Simulation summary

Within MACE-MPA-0 (machine-learned potential), Ti2TaB6 (No. 191) is found to have a GH of 253.9 GPa, a Hill Young's modulus EH of 583.1 GPa, a stiffness matrix element C11 of 701.1 GPa, a stiffness matrix element C12 of 100.9 GPa, a stiffness matrix element C13 of 158.8 GPa and a stiffness matrix element C33 of 348.9 GPa.
Co2Al3Si (No. 224) was studied in PET-OMAD-S (machine-learned potential), where its GH equals 66.11 GPa, its Hill Young's modulus EH equals 170.9 GPa, its highest Γ-point phonon frequency of the simulation cell equals 364.7 1/cm, its energy of mixing ΔE_mix (reference states: CoSi2 and CoAl2, both in space group Fm-3m) equals -19.88 meV per atom, its VRH Poisson's ratio equals 0.292 and its polycrystalline longitudinal sound velocity equals 7.083 km/s.
Au3Rh (Pm-3m) was studied in PET-OMat-S (machine-learned potential), where its GH equals 22.10 GPa, its Hill Young's modulus EH equals 63.26 GPa, its stiffness matrix element C11 equals 164.4 GPa, its stiffness matrix element C12 equals 147.9 GPa, its stiffness matrix element C44 equals 41.66 GPa and its VRH Poisson's ratio equals 0.431.
W3S8O (No. 65) was studied in PET-MAD-S 1.6 (machine-learned potential), where its GH equals 54.76 GPa, its Hill Young's modulus EH equals 137.3 GPa, its highest Γ-point phonon frequency of the simulation cell equals 532.4 1/cm, its VRH Poisson's ratio equals 0.254, its polycrystalline longitudinal sound velocity equals 6.127 km/s and its transverse elastic wave velocity in the polycrystal equals 3.519 km/s.
Within PET-OMAD-S (machine-learned potential), Mg2HgTe3 (No. 9) is found to have a GH of 8.56 GPa, a Hill Young's modulus EH of 23.87 GPa, a VRH Poisson's ratio of 0.395, a polycrystalline longitudinal sound velocity of 3.084 km/s, a transverse elastic wave velocity in the polycrystal of 1.285 km/s and a Debye temperature (elastic) of 133.9 K.
Within SevenNet-l3i5 (machine-learned potential), SrPdGa (No. 187) is found to have a GH of 12.53 GPa, a Hill Young's modulus EH of 34.90 GPa, a stiffness matrix element C11 of 88.03 GPa, a stiffness matrix element C12 of 70.67 GPa, a stiffness matrix element C13 of 41.32 GPa and a stiffness matrix element C33 of 50.67 GPa.
Within PET-OMAD-S (machine-learned potential), MgZrP2 (R-3m) is found to have a GH of 43.41 GPa, a Hill Young's modulus EH of 111.4 GPa, a stiffness matrix element C11 of 149.3 GPa, a stiffness matrix element C12 of 45.54 GPa, a stiffness matrix element C13 of 62.60 GPa and a stiffness matrix element C33 of 132.4 GPa.
Within PET-MAD-S 1.6 (machine-learned potential), MgScAu2 (No. 194) is found to have a GH of 32.50 GPa, a Hill Young's modulus EH of 87.21 GPa, a stiffness matrix element C11 of 146.7 GPa, a stiffness matrix element C12 of 63.84 GPa, a stiffness matrix element C13 of 58.13 GPa and a stiffness matrix element C33 of 174.3 GPa.